First-principles data

We ran r2SCAN+rVV10 on the band of the wag of CH2 bonded to C and Zn (mixed with the rock of CH3 bonded to C; one mode per cell) at the reacting site after the step O-SiMe3* + ZnEt2 → O-ZnEt* + SiMe3Et (earlier: SiMe3(NMe2) binds at O-H and loses NMe2 as HNMe2) on α-cristobalite SiO2(101) with 4.9 single silanols per nm² (1.6 nm² cell) (remark: not checked against measurements; the product may have lower forms) and found that its IR band intensity per simulation cell (electric field along the surface normal) is 0.1 km/mol.